{"compound": "MgVO3", "space_group": "Cmcm", "method": "r2SCAN+U", "Mg-site V_zz [×10²¹ V/m²]": -0.187, "magnesium electric field gradient (EFG) asymmetry parameter": 0.09, "magnitude of e²qQ/h at the Mg site [MHz]": 0.902, "highest NQR transition frequency for Mg [MHz]": 0.270, "V-site V_zz [×10²¹ V/m²]": 7.82, "vanadium electric field gradient (EFG) asymmetry parameter": 0.06}
{"compound": "MgFeAlO4", "space_group": "P4122", "method": "r2SCAN+U", "Al-site V_zz [×10²¹ V/m²]": -0.51, "aluminum electric field gradient (EFG) asymmetry parameter": 0.87, "magnitude of e²qQ/h at the Al site [MHz]": 1.80, "highest NQR transition frequency for Al [MHz]": 0.487}
{"compound": "CsYBe2F8", "space_group": "R32", "method": "DFT-r2SCAN", "Cs-site V_zz [×10²¹ V/m²]": 10.0, "cesium electric field gradient (EFG) asymmetry parameter": 0.00, "magnitude of e²qQ/h at the Cs site [MHz]": 0.833, "highest NQR transition frequency for Cs [MHz]": 0.179, "Y-site V_zz [×10²¹ V/m²]": -8.32, "yttrium electric field gradient (EFG) asymmetry parameter": 0.00}
{"compound": "Ni2PdNpO8", "space_group": "Cmmm", "method": "r2SCAN+U", "Ni-site V_zz [×10²¹ V/m²]": 0.22, "nickel electric field gradient (EFG) asymmetry parameter": 0.76, "magnitude of e²qQ/h at the Ni site [MHz]": 0.881, "highest NQR transition frequency for Ni [MHz]": 0.481}
{"compound": "LiScOS", "space_group": "P21/c", "method": "DFT-r2SCAN", "S-site V_zz [×10²¹ V/m²]": -1.52, "sulfur electric field gradient (EFG) asymmetry parameter": 0.81, "magnitude of e²qQ/h at the S site [MHz]": 2.54, "highest NQR transition frequency for S [MHz]": 1.40}
{"compound": "NaCuMgS2", "space_group": "P2/c", "method": "DFT-r2SCAN", "S-site V_zz [×10²¹ V/m²]": 3.43, "sulfur electric field gradient (EFG) asymmetry parameter": 0.15, "magnitude of e²qQ/h at the S site [MHz]": 5.76, "highest NQR transition frequency for S [MHz]": 2.89}
{"compound": "Ca2MgIr4P3", "space_group": "P-4m2", "method": "DFT-r2SCAN", "Ca-site V_zz [×10²¹ V/m²]": 1.97, "calcium electric field gradient (EFG) asymmetry parameter": 0.10, "magnitude of e²qQ/h at the Ca site [MHz]": 1.94, "highest NQR transition frequency for Ca [MHz]": 0.416, "Mg-site V_zz [×10²¹ V/m²]": -0.52, "magnesium electric field gradient (EFG) asymmetry parameter": 0.00}
{"compound": "Ba3In4Bi2", "space_group": "C2/m", "method": "r2SCAN+rVV10", "Bi-site V_zz [×10²¹ V/m²]": -67.4, "bismuth electric field gradient (EFG) asymmetry parameter": 0.16, "magnitude of e²qQ/h at the Bi site [MHz]": 688, "highest NQR transition frequency for Bi [MHz]": 114}
{"compound": "CuMo6Te6", "space_group": "C2", "method": "r2SCAN+rVV10", "Cu-site V_zz [×10²¹ V/m²]": -1.27, "copper electric field gradient (EFG) asymmetry parameter": 0.97, "magnitude of e²qQ/h at the Cu site [MHz]": 6.77, "highest NQR transition frequency for Cu [MHz]": 3.88}
{"compound": "BaCu(TeO3)2", "space_group": "C2/c", "method": "r2SCAN+U", "Ba-site V_zz [×10²¹ V/m²]": 4.76, "barium electric field gradient (EFG) asymmetry parameter": 0.66, "magnitude of e²qQ/h at the Ba site [MHz]": 27.2, "highest NQR transition frequency for Ba [MHz]": 14.5, "Cu-site V_zz [×10²¹ V/m²]": -7.18, "copper electric field gradient (EFG) asymmetry parameter": 0.14}
{"compound": "LaInTe2", "space_group": "Amm2", "method": "r2SCAN+rVV10", "La-site V_zz [×10²¹ V/m²]": 2.08, "lanthanum electric field gradient (EFG) asymmetry parameter": 0.31, "magnitude of e²qQ/h at the La site [MHz]": 10.4, "highest NQR transition frequency for La [MHz]": 2.20, "In-site V_zz [×10²¹ V/m²]": -13.6, "indium electric field gradient (EFG) asymmetry parameter": 0.34}
{"compound": "Ca2FeH6", "space_group": "Fm-3m", "method": "DFT-r2SCAN", "Ca-site V_zz [×10²¹ V/m²]": 0.00, "Fe-site V_zz [×10²¹ V/m²]": 0.00, "H-site V_zz [×10²¹ V/m²]": 0.81, "hydrogen electric field gradient (EFG) asymmetry parameter": 0.00, "magnitude of e²qQ/h at the H site [MHz]": 0.056, "highest NQR transition frequency for H [MHz]": 0.042}